First-principles data

When the gas-phase dissociative ionization e⁻ + Hf(MeCp)(NMe2)2 → Hf(NMe2)2⁺ + MeCp + 2 e⁻ is calculated with r²SCAN-D4//ωB97X-D3(BJ) (remark: not checked against measurements), the thermochemical threshold E_th(0 K) is 9.75 eV.
When the reaction of [WO2F3(OH)]²⁻ with HF in water to give [WO2F4]²⁻ and H2O is calculated with ωB97M-V/SMD//B3LYP-D4 with 12 explicit outer waters (remark: not checked against measurements, and ωB97M-V/SMD's mean absolute error on binding constants is 1.8 log units), the log10 equilibrium constant (25 °C) is 5.7 and the standard reaction Gibbs energy at 25 °C is -32.8 kJ mol⁻¹.
We ran r²SCAN with semicore states on an In atom (bonded to 5 O at 2.06 to 2.29 Å) in amorphous indium gallium zinc oxide with an atomic ratio of In:Ga:Zn = 1:1:2 (defect-free, melt-quenched sample 2) (remark: such values missed their lab check, which had only other elements; a learned potential made the glass) and found that its indium-115 quadrupolar coupling C_Q is -216 MHz.
We ran HSE06-D3(BJ)//r²SCAN+rVV10 on the etch step (*O)2SiF2 + CF4(g) → (*O)SiF3 + *OCF3 (CF4 breaking the Si-O back bond) on α-quartz SiO2(0001) with a surface F density of 9.7 nm⁻² (supercell cross-section 1.44 nm²) (remark: one edge is a state of the slab's back) and found that its calculated electronic band gap of the thin slab prior to the step, with surface states included is 7.75 eV, its vacuum-referenced highest occupied eigenvalue of the slab prior to the step is -10.33 eV, its LUMO level of the slab before the etch step (E_vac = 0) is -2.58 eV, its calculated E_gap (thin slab, incl. surface states, TS) is 3.83 eV and its calculated electronic gap of the thin slab model with surface-bound products, counting surface states is 7.73 eV.